Calculated properties

Task: estimate the r²SCAN+rVV10 result for one Kr atom in amorphous sp² network of BN (most stable site in a single supercell, center 3.19 Å from the nearest unperturbed host atom, shortest guest–host distance d(Kr–B) = 3.19 Å) (remark: not checked against measurements; the glass is a bond-switching model).
Answer: solution energy (from the free gas, negative if bound) -0.43 eV and zero-point correction to the solution energy 0.01 eV

Task: estimate the PBE0-D3(BJ) on r²SCAN+rVV10 geometries result for one HCl molecule in amorphous SiO2 of low density (at one cell's lowest site, centred 3.27 Å from the nearest atom of the undisturbed glass, closest contact H to O 2.00 Å) (remark: not checked against measurements; the glass is a bond-switching model).
Answer: solution energy (from the free gas, negative if bound) -0.40 eV

Q: What does RPBE on r²SCAN geometries give for the Li$_{\mathrm{i}}$ defect in cobalt disilicide (Fm$\bar{3}$m) (remark: not checked against measurements)?
A: The solution energy (against bulk Li) is -0.13 eV.

Q: What does HSE06 on r²SCAN geometries give for a single Sb atom inserted into an organosilicate glass network (SiCOH) with a 2:3 ratio of methyl groups to Si atoms (in charge state +1, E$_{F}$ = (E$_{VBM}$ + E$_{CBM}$)/2, averaged over the most favourable site per cell) (remark: not checked against measurements; the glass is a bond-switching model)?
A: The solution energy (against a free Sb atom) is 0.17 eV.

Task: estimate the PBEsol on r²SCAN geometries result for an interstitial Ru solute atom in hydrogen-containing amorphous silicon nitride (SiN:H, 20% H) (in charge state +4, E$_{F}$ = (E$_{VBM}$ + E$_{CBM}$)/2, averaged over the most favourable site per cell) (remark: not checked against measurements; the glass is a bond-switching model; charge or spin leaves the guest in some cells; an electronic state is unsure).
Answer: solution energy (against bulk Ru) 9.20 eV and solution energy (against a free Ru atom) 1.44 eV

Q: What does PBEsol on r²SCAN geometries give for an excess Fe atom in non-crystalline SiO$_{2}$ (in charge state +2, E$_{F}$ = (E$_{VBM}$ + E$_{CBM}$)/2, averaged over the most favourable site per cell) (remark: not checked against measurements; a learned potential made the glass)?
A: The solution energy (against bulk Fe) is 4.30 eV and the solution energy (against a free Fe atom) is -1.35 eV.

Q: What does DFT-r2SCAN give for the Cu$_{\mathrm{i}}$ defect in titanium diboride (P6/mmm) (remark: not checked against measurements; may not be converged with the cell's size; it pushes an atom of B off its site)?
A: The solution energy (against bulk Cu) is 8.04 eV.

Task: estimate the PBEsol on r²SCAN geometries result for an extra Sb atom in OSG (SiCOH) in which one quarter of the bridges are CH$_{2}$ (in charge state -1, E$_{F}$ = (E$_{VBM}$ + E$_{CBM}$)/2, averaged over the most favourable site per cell) (remark: not checked against measurements; the glass is a bond-switching model).
Answer: solution energy (against bulk Sb) 3.42 eV and solution energy (against a free Sb atom) 0.32 eV

Task: estimate the HSE06 on r²SCAN geometries result for interstitial Sr in a-SiCN:H with 39 at.% H (charge state 0, averaged over the lowest-energy site in each cell) (remark: not checked against measurements; the glass is a bond-switching model).
Answer: solution energy (against a free Sr atom) -2.25 eV

Task: estimate the r²SCAN+rVV10 result for one Cl2 molecule in a-SiOCN (11 at.% H, Si$_{40}$O$_{40}$N$_{18}$C$_{10}$H$_{14}$ supercell) (most stable site in a single supercell, center 3.14 Å from the nearest unperturbed host atom, shortest guest–host distance d(Cl–N) = 2.52 Å) (remark: not checked against measurements; the glass is a bond-switching model; for the intact gas, which may also react with the glass).
Answer: solution energy (from the free gas, negative if bound) -0.66 eV and zero-point correction to the solution energy 0.02 eV

Task: estimate the r²SCAN+rVV10 on rescaled r²SCAN geometries result for P trapped at a vacancy in Ru (P63/mmc) (P next to 12 Ru, including the vacancy's formation, P taken from P2 gas) (remark: not checked against measurements).
Answer: solution energy (without zero-point energy) -0.81 eV and solution energy (with zero-point energy from r2SCAN) -0.81 eV

Task: estimate the DFT-r2SCAN result for the La$_{\mathrm{W}}$ defect in tungsten silicide (I4/mmm) (rich limits from the elemental reference phases or the onset of spontaneous vacancy formation, neglecting secondary compound phases) (remark: not checked against measurements; may not be converged with the cell's size).
Answer: solution energy (W-rich, La from bulk La) 6.61 eV and solution energy (Si-rich, La from bulk La) 5.68 eV

Task: estimate the rev-vdW-DF2 on r²SCAN+rVV10 geometries result for one Ne atom in OSG (SiCOH) with a Si-CH$_{2}$-Si to Si-O-Si ratio of 1:3 (Si$_{32}$C$_{16}$O$_{48}$H$_{32}$ cell) (most stable site in a single supercell, center 2.33 Å from the nearest unperturbed host atom, shortest guest–host distance d(Ne–H) = 2.45 Å) (remark: not checked against measurements; the glass is a bond-switching model).
Answer: solution energy (from the free gas, negative if bound) -0.05 eV

Q: What does PBEsol on r²SCAN geometries give for an extra La atom in OSG (SiCOH) in which one quarter of the bridges are CH$_{2}$ (in charge state +1, E$_{F}$ = (E$_{VBM}$ + E$_{CBM}$)/2, averaged over the most favourable site per cell) (remark: not checked against measurements; the glass is a bond-switching model)?
A: The solution energy (against bulk La) is 0.00 eV and the solution energy (against a free La atom) is -4.74 eV.

Q: What does DFT-r2SCAN give for the Al$_{\mathrm{Ti}}$ defect in titanium (P6$_{3}$/mmc) (remark: not checked against measurements)?
A: The solution energy (against bulk Al) is -0.98 eV.

Task: estimate the r²SCAN+rVV10 on r²SCAN geometries result for an interstitial Li solute atom in hydrogen-containing amorphous silicon nitride (SiN:H, 20% H) (in charge state +1, E$_{F}$ = (E$_{VBM}$ + E$_{CBM}$)/2, averaged over the most favourable site per cell) (remark: not checked against measurements; the glass is a bond-switching model; the glass settled further in some cells).
Answer: solution energy (against bulk Li) -1.25 eV and solution energy (against a free Li atom) -2.87 eV

Task: estimate the r²SCAN+rVV10 result for one Ar atom in hydrogenated amorphous silicon carbide (SiC:H) with 42% H (modelled as Si40C44H60) (at one cell's lowest site, centred 2.46 Å from the nearest atom of the undisturbed glass, closest contact Ar to H 2.56 Å) (remark: not checked against measurements; the glass is a bond-switching model).
Answer: solution energy (from the free gas, negative if bound) -0.13 eV and zero-point correction to the solution energy 0.01 eV

Task: estimate the r²SCAN+rVV10 result for one H2O molecule in Ta$_{2}$O$_{5}$ in the amorphous state (most stable site in a single supercell, center 1.84 Å from the nearest unperturbed host atom, shortest guest–host distance d(H–O) = 1.55 Å) (remark: not checked against measurements; a learned potential made the glass; bonds of the glass change; for the intact gas, which may also react with the glass).
Answer: solution energy (from the free gas, negative if bound) -1.11 eV and zero-point correction to the solution energy 0.13 eV

Q: What does DFT-r2SCAN give for the C$_{\mathrm{i}}$ defect in titanium disilicide (Fddd) (C at the most stable site, with 4 Si neighbors, diamond reference) (remark: not checked against measurements)?
A: The solution energy (without zero-point energy) is 1.97 eV.

Task: estimate the HSE06 on r²SCAN geometries result for an excess Sb atom in non-crystalline SiO$_{2}$ (in charge state +1, E$_{F}$ = (E$_{VBM}$ + E$_{CBM}$)/2, averaged over the most favourable site per cell) (remark: not checked against measurements; a learned potential made the glass).
Answer: solution energy (against a free Sb atom) 0.39 eV

Task: estimate the DFT-r2SCAN result for the Ru$_{\mathrm{Ti}}$ defect in titanium trialuminide (I4/mmm) (remark: not checked against measurements).
Answer: solution energy (against bulk Ru and bulk Ti) 0.05 eV

Task: estimate the r²SCAN+rVV10 result for one CO molecule in amorphous organosilicate dielectric (SiCOH) containing one -CH3 group per silicon atom (simulated as Si$_{22}$C$_{22}$O$_{33}$H$_{66}$) (most stable site in a single supercell, center 2.43 Å from the nearest unperturbed host atom, shortest guest–host distance d(O–H) = 2.67 Å) (remark: not checked against measurements; the glass is a bond-switching model).
Answer: solution energy (from the free gas, negative if bound) -0.25 eV and zero-point correction to the solution energy 0.03 eV

Task: estimate the PBEsol on r²SCAN geometries result for the Mg$_{\mathrm{i}}$ defect in titanium(IV) carbide (Fm$\bar{3}$m) (remark: not checked against measurements; it pushes an atom of C off its site).
Answer: solution energy (against bulk Mg) 7.10 eV

Task: estimate the DFT-r2SCAN result for Au on Cu's site in CuAl2 (I4/mcm) (rich limits set by the pure elements or spontaneous vacancies, ignoring other compounds) (remark: not checked against measurements).
Answer: solution energy (Cu-rich, Au from bulk Au) 0.00 eV and solution energy (Al-rich, Au from bulk Au) -0.47 eV

Task: estimate the optB86b-vdW on r²SCAN geometries result for the Li$_{\mathrm{Zr}}$ defect in zirconium(III) nitride (Fm$\bar{3}$m) (remark: not checked against measurements).
Answer: solution energy (against bulk Li and bulk Zr) 1.40 eV

Task: estimate the PBEsol on r²SCAN geometries result for an extra V atom in amorphous Ta4N5 (relaxed from the largest voids, mean over sites) (remark: not checked against measurements; a learned potential made the glass; the glass settled further at some sites).
Answer: solution energy (against bulk V) -0.48 eV

Q: What does optB86b-vdW on r²SCAN geometries give for the Au$_{\mathrm{Al}}$ defect in ruthenium monoaluminide (Pm$\bar{3}$m) (remark: not checked against measurements)?
A: The solution energy (against bulk Au and bulk Al) is 2.65 eV.

Task: estimate the r²SCAN+rVV10 on r²SCAN geometries result for an excess Ru atom in non-crystalline ZrO$_{2}$ (in charge state +1, E$_{F}$ = (E$_{VBM}$ + E$_{CBM}$)/2, averaged over the most favourable site per cell) (remark: not checked against measurements; a learned potential made the glass).
Answer: solution energy (against bulk Ru) 2.02 eV and solution energy (against a free Ru atom) -4.65 eV

Task: estimate the HSE06 on r²SCAN geometries result for an extra Sr atom in hydrogenated amorphous silicon nitride (SiN:H) with 20% H (charge +2, Fermi level at mid-gap, mean over cells' lowest sites) (remark: not checked against measurements; the glass is a bond-switching model; the guest binds to a flaw of the glass in some cells).
Answer: solution energy (against a free Sr atom) -3.32 eV

Q: What does rev-vdW-DF2 on r²SCAN+rVV10 geometries give for one CO molecule in p-OSG (SiCOH) with 2 CH3 per 3 Si (cell composition Si$_{27}$C$_{18}$O$_{45}$H$_{54}$) (most stable site in a single supercell, center 2.65 Å from the nearest unperturbed host atom, shortest guest–host distance d(O–H) = 2.78 Å) (remark: not checked against measurements; the glass is a bond-switching model)?
A: The solution energy (from the free gas, negative if bound) is -0.21 eV.

Task: estimate the RPBE on r²SCAN geometries result for an excess Rh atom in non-crystalline Ni$_{50}$Ta$_{50}$ (seeded in the largest open-volume sites and relaxed, site-averaged) (remark: not checked against measurements; a learned potential made the glass).
Answer: solution energy (against bulk Rh) -0.49 eV

Q: What does r²SCAN+rVV10 on rescaled r²SCAN geometries give for the V_Si–F complex in dinickel silicide (Pnma) (F adjacent to 10 Ni, relative to the defect-free crystal and gas-phase F$_{2}$, pure Si as reservoir for the removed Si) (remark: not checked against measurements)?
A: The solution energy (without zero-point energy) is 1.05 eV and the solution energy (with zero-point energy from r2SCAN) is 1.05 eV.